{"formula": "Pca2_1 ZrO₂:Mg with 3.12% Mg on the cation sublattice and 1.56% compensating plus 3.12% uncompensated V_O on the O sublattice", "case": "σ = 0, Zr₃₁MgO₆₁ SQS (one configuration), monodomain, direction 1 = longest axis, direction 3 = +P defined from the fluorite structure", "xc": "r2SCAN", "remark": "not checked against measurements", "piezoelectric constant e31 [C/m²]": -0.86, "piezoelectric constant e32 [C/m²]": -1.31, "piezoelectric constant e15 [C/m²]": -0.01, "piezoelectric constant e24 [C/m²]": 0.99}